DFT results

gaseous BCl3, name: boron trichloride / ωB97M-V//ωB97X-D3(BJ) / Cl 3p character of the orbital vacated on vertical ionization: 100 % / root-mean-square (RMS) radius of the orbital from which the electron is removed in vertical ionization: 2.1 Å
gaseous WCl6, name: tungsten hexachloride / ωB97M-V//ωB97X-D3(BJ) / Cl 3p character of the orbital vacated on vertical ionization: 100 % / root-mean-square (RMS) radius of the orbital from which the electron is removed in vertical ionization: 2.2 Å
gaseous Ga(GeH3)Cl2, name: dichloro(germyl)gallium / ωB97M-V//ωB97X-D3(BJ) / Cl 3p character of the orbital vacated on vertical ionization: 44 % / Ge 4p character of the orbital vacated on vertical ionization: 32 % / H 1s character of the orbital vacated on vertical ionization: 8 % / Ga 4s character of the orbital vacated on vertical ionization: 5 % / Ga 4p character of the orbital vacated on vertical ionization: 4 % / contribution from outside the free atoms' occupied shells to the orbital emptied by vertical ionisation: 5 %
gaseous ClNO2, name: nitryl chloride / ωB97M-V//ωB97X-D3(BJ) / Cl 3p character of the orbital vacated on vertical ionization: 51 % / O 2p character of the orbital vacated on vertical ionization: 49 % / root-mean-square (RMS) radius of the orbital from which the electron is removed in vertical ionization: 1.6 Å